Compound & Case & Method & Remark & Result \\
\hline
InGaZnO$_4$ (amorphous, quench rate = 3 K/ps) & O atom (bonded to 1 In, 1 Ga and 1 Zn; 3.05 Å from the defect) at an O vacancy holding one H (charge -1; as H on metal; the missing O was bonded to 2 Ga and 1 Zn; nearest metals Zn at 1.4 Å, Ga at 1.4 Å, Ga at 2.0 Å, Zn at 3.4 Å and Zn at 3.7 Å) & LAK on r2SCAN geometries & such values missed their lab check; a learned potential made the glass; it may ionize in a larger cell; metals trap two of the electrons, and in HSE06 such forms are almost never as stable as charge +1 & quadrupole coupling C_Q of ¹⁷O 3.08 MHz \\
a-InGaZnO (In:Ga:Zn = 10:1:1) & O atom (bonded to 3 In and 1 Zn; 3.64 Å from the defect) at interstitial H (charge -1; as a hydroxyl; nearest metals In at 2.6 Å, Ga at 2.7 Å, In at 2.7 Å, In at 3.1 Å and Zn at 3.2 Å) & LAK on r2SCAN geometries & such values missed their lab check; a learned potential made the glass; metals trap two of the electrons, and in HSE06 such forms are almost never as stable as charge +1; includes a lasting rearrangement of the glass; the sign means little, as η is near 1 & quadrupole coupling C_Q of ¹⁷O -2.01 MHz \\
a-InGaZnO (In:Ga:Zn = 1:3:2) & O atom (bonded to 2 Ga and 1 Zn; 3.42 Å from the defect) at an O vacancy (charge +2; the missing O was bonded to 1 In, 1 Ga and 1 Zn; nearest metals In at 2.2 Å, Ga at 2.5 Å, Zn at 2.7 Å, Zn at 3.0 Å and Ga at 3.8 Å) & DFT (r2SCAN) & such values missed their lab check; a learned potential made the glass; includes a lasting rearrangement of the glass & quadrupole coupling C_Q of ¹⁷O 3.51 MHz; field-gradient asymmetry η 0.53 \\
a-InGaZnO (In:Ga:Zn = 1:1:2) & O atom (bonded to 1 Ga and 3 Zn; 3.73 Å from the defect) at an O vacancy (charge +2; the missing O was bonded to 2 In and 2 Zn; nearest metals In at 2.0 Å, Zn at 2.4 Å, In at 2.5 Å, Zn at 3.2 Å and Zn at 3.3 Å) & DFT (r2SCAN) & such values missed their lab check; a learned potential made the glass; includes a lasting rearrangement of the glass; the sign means little, as η is near 1 & quadrupole coupling C_Q of ¹⁷O -2.98 MHz; field-gradient asymmetry η 0.99 \\